DFT results

| crystal | symmetry | theory | resistivity times mean free path along worst axis [×10⁻¹⁶ Ω m²] |
|---|---|---|---|
| Ti3Rh3Ge2Si | P-62m | r2SCAN meta-GGA | 21.6 |
| MgMnPdPt | I-4m2 | r2SCAN meta-GGA | 24.6 |
| CuZn4 | I4/m | r2SCAN meta-GGA | 8.34 |
| BaGe2Pd2 | Cmcm | r2SCAN meta-GGA | 32.2 |